CsNa3U4Mo2O20 [P-1]; r2SCAN; Mo–O nearest-neighbor distance 1.71 Å; U–O nearest-neighbor distance 1.81 Å; Na–O nearest-neighbor distance 2.32 Å; Cs–O nearest-neighbor distance 2.95 Å
orthorhombic Sr2SeBr2F [No. 72]; r2SCAN+rVV10; Sr–F nearest-neighbor distance 2.52 Å; smallest selenium–selenium separation d_min 2.84 Å; Sr–Br nearest-neighbor distance 3.05 Å
Y4PtGa12 [Im-3m]; r2SCAN; Pt–Ga nearest-neighbor distance 2.56 Å; smallest gallium–gallium separation d_min 2.75 Å; Y–Ga nearest-neighbor distance 3.03 Å
orthorhombic Ti6TaBi [No. 38]; r2SCAN; smallest titanium–titanium separation d_min 2.73 Å; Ti–Ta nearest-neighbor distance 2.76 Å; Ti–Bi nearest-neighbor distance 2.89 Å
triclinic RbCeCuCl6 [No. 2]; r2SCAN+rVV10; Cu–Cl nearest-neighbor distance 2.35 Å; Ce–Cl nearest-neighbor distance 2.62 Å; Rb–Cl nearest-neighbor distance 3.24 Å
hexagonal HoRh3B2 [No. 191]; r2SCAN; Rh–B nearest-neighbor distance 2.20 Å; Ho–B nearest-neighbor distance 3.10 Å
Ca2Zn7In [P-4m2]; r2SCAN; smallest zinc–zinc separation d_min 2.45 Å; Zn–In nearest-neighbor distance 2.67 Å; Ca–Zn nearest-neighbor distance 3.23 Å
tetragonal Fe4Ga [No. 87]; r2SCAN; smallest iron–iron separation d_min 2.48 Å; Fe–Ga nearest-neighbor distance 2.50 Å